Computed values

Task: estimate the PBE0-D3(BJ)/SMD//B3LYP-D4 result for aqueous Si-C bond scission in Si(OSiH3)(OH)2-CH3 (low-k OSG cluster model) by 2 HF (with 3 extra water molecules treated explicitly, 1 mol L⁻¹ preassembled etchant, via an associative pathway) (remark: this method missed its lab check).
Answer: Gibbs free energy barrier at 25 °C (largest rise from the reactants or any preceding minimum) 169.4 kJ mol⁻¹ and decadic logarithm of the Eyring–Polanyi rate per bond in s⁻¹ at 25 °C with the pre-formed etchant complex at 1 mol dm⁻³ -16.9

Task: estimate the HISS result for Hf-site Ga near the a-HfO2/a-InGa3Zn2O8 interface (0.8 Å from interface 2 in a-HfO2, coordinated by 6 O) (remark: one site in one model; involves a charge at which the stack's own anions bond to each other; the same calculation in HSE06 missed its lab check).
Answer: effective correlation energy U (negative for negative-U behavior), charge state 0 -1.35 eV

Q: What does optB88-vdW//rev-vdW-DF2 give for H transfer from adsorbed Si2H6 to the Ni/Si-terminated NiSi(010) surface (unit cell with b < a < c) to give SiH3SiH2* and H* (remark: not checked against measurements; an adsorbate has partly split)?
A: The reaction energy E_rxn, non-interacting separate adsorbates is -0.56 eV.

Q: What does r2SCAN meta-GGA give for the Ti(In)–O(i) complex in cubic In2O3 (charge -1, on the In site with 6 O at 2.13 to 2.23 Å, atom: O with 1 Ti at 1.81 Å and 2 In at 2.14 to 2.22 Å, part of the defect)?
A: The ground-state Bader charge of O is -1.15 e and the Bader charge difference Δq of O (defective minus pristine crystal) is 0.14 e.

Task: estimate the PBE0-D3(BJ) on r2SCAN+rVV10 geometries result for the reaction Si-O + NH3 → Si-NH2 + H-O of one molecule with one Si-O bond in non-crystalline TiSi2O6 (one representative site: d(Si–O) = 1.6 Å, attacked Si neighbors 4 O, leaving O neighbors 1 Si + 2 Ti, ∠Si–O–X = 100°, 151° from this bond) (remark: a learned potential made the glass; the attacked bond doesn't fully break).
Answer: computed Eg (Γ point, TS) 5.77 eV and computed Γ–Γ gap of the periodic cell in the product configuration 5.74 eV

Q: What does HSE06 on r2SCAN+rVV10 geometries give for charge-compensated Be-doped tetragonal HfO2 (P42/nmc) with Be on 3.12% of cation sites and vacancies on 1.56% of O sites (εxx = εyy = -2% referred to the polar phase's (001) plane, this phase's own lowest-energy orientation, one SQS realization, Hf31BeO63) (remark: the same calculation in r2SCAN+rVV10 missed its lab check; the tetragonal cell is distorted, and is tetragonal only on average)?
A: The energy above the polar Pca2_1 film is 17.1 meV per formula unit.

Q: What does r2SCAN+rVV10 give for a free-standing (110) film of 4 cation layers cut from α-PbO2-type (Pbcn) GeO2 (indexed on a 4.3 × 5.3 × 4.8 Å cell, with 3 H2O taken up on each face per 33 Å² cell) (remark: the same calculation in HSE06 missed its lab check; some molecules are loosely bound and turn easily; sensitive to the arrangement of H; the k-mesh can miss a band edge)?
A: The average bulk-referenced IP of the two surfaces is 7.88 eV.

Q: What does a mean-field microkinetic model on r2SCAN+rVV10//rev-vdW-DF2 (worse than guessing on published processes) give for three-reactant thermal ALD of molybdenum on the Mo(110) facet, with a Mo(C6H6)2 dose, then a NH3 dose, then a H2 dose (doses: 10 Pa for 2 s then 100 Pa for 10 s then 100 Pa for 10 s, with 5 s purges) (remark: this model missed its lab check; the model has no sink for the precursor's carbon, so any that stays limits growth; self-limited growth, with solid MoN favoured)?
A: The net growth per cycle of molybdenum at a deposition temperature of 100 °C is 3.0 atoms/nm².

Q: What does r2SCAN ΔSCF on r2SCAN+rVV10 geometries give for a surface Si atom (bonded to 3 Si, and to Mn of the adsorbate; 0.1 Å above the adsorbate-free surface's top heavy atom) beside the adsorbed product of the step Si-H* + MnCp2 → Si-Mn(C5H5)* + CpH on Si(100)-(2×1), with one H on each dimer atom (coverage 0.85 per nm²) (remark: its lab check passed, but had no case like this; the product may have lower forms)?
A: The binding energy Eb of the silicon 2p3/2 level with respect to the vacuum level of the surface without adsorbates (calibrated to one measured line) is 103.57 eV, the Si 2p3/2 CLS relative to the substrate component is -0.28 eV, the initial-state part of BE(Si 2p3/2) − BE(substrate Si 2p3/2) is -0.35 eV and the core-hole screening contribution to the Si 2p3/2 BE shift relative to the substrate signal is 0.07 eV.

Task: estimate the r2SCAN-D4/SMD//B3LYP-D4 result for the attack of HF2⁻, accompanied by NH4⁺, that cleaves the Si–N bond of Si(CH3)3-NHSiH3 (a molecular model of SiCN) in water (adduct-free direct pathway, 1 M etchant as a preformed complex, 3 added explicit waters) (remark: this method missed its lab check).
Answer: Gibbs free energy of association of the separated reactants into the reactant complex at 25 °C 22.8 kJ mol⁻¹, free-energy barrier from the separated reactants for Si–F bond formation and Si–N bond cleavage at 25 °C 62.3 kJ mol⁻¹ and G_rel of the product complex (25 °C, reference: infinitely separated reactants) -11.8 kJ mol⁻¹

Q: What does r2SCAN+rVV10 give for SiMe3(NMe2) adsorbed on GaN(10-10), with one OH on each top Ga and one H on each top N (intact molecule, surface coverage 1.01 nm^-2)?
A: The surface distortion energy is 0.13 eV, the deformation energy of the adsorbate is 0.03 eV, the adsorbate-surface interaction energy relative to the deformed fragments is -0.96 eV and the nonlocal dispersion component of E_ads is -0.43 eV.

Task: estimate the DFT (PBEsol) result for Cr grain-boundary diffusion in the (10-12)[1-210] symmetric tilt GB of HCP Ru (remark: the same calculation in r2SCAN missed its lab check; may depend on the cell's width).
Answer: migration energy of the Cr interstitial or interstitialcy along [10-1-1] 2.86 eV

Task: estimate the ωB97X-D3(BJ) result for the gas-phase abstraction MoH2(EtCp)2 + CH3 → MoH2(cyclo[C(CHCH3)CHCHCHCH])(EtCp) + CH4.
Answer: entropy of the doublet transition state relative to the separated reactants at 298 K and 1 bar -139.2 J/(mol K) and ΔE_ZPE (doublet TS minus separated reactants) -3.4 kJ mol⁻¹

Q: What does r2SCAN meta-GGA give for a Zn atom (neighbours O at 1.88, 1.90 and 1.92 Å; nearest metal Ga at 2.69 Å; 3.62 Å from the defect) at an O vacancy holding one H (charge 0; as H on metal; the missing O was bonded to 3 Ga; nearest metals Ga at 2.2 Å, Ga at 2.3 Å, Ga at 2.4 Å, Ga at 2.7 Å and Zn at 3.0 Å) in Ga-Zn-O in the amorphous phase (Ga:Zn at. ratio 2:1) (remark: a learned potential made the glass; this form is never the stable one in HSE06)?
A: The Ns↑ − Ns↓ in the atom's PAW sphere is 0.008 electrons, the p component of the local spin magnetization in the PAW sphere is 0.023 electrons and the d-projected spin population within the atomic PAW sphere is 0.019 electrons.

Q: What does r2SCAN meta-GGA give for an O atom (bonded to 1 In, 1 Ga and 1 Zn at 1.85 to 2.14 Å) in amorphous In-Ga-Zn oxide (In:Ga:Zn = 2:1:3) (defect-free, quenched sample 7) (remark: such values missed their lab check; a learned potential made the glass)?
A: The electric quadrupole coupling constant C_Q of the O-17 nucleus is 4.24 MHz and the EFG asymmetry parameter η is 0.29.

Task: estimate the vdW-DF2 result for Zr(NMe2)4 adsorbed on bare Cu(100) (coverage 0.99 per nm², intact) (remark: the same calculation in r2SCAN+rVV10 missed its lab check).
Answer: adsorption energy E_ads (negative = exothermic) -1.06 eV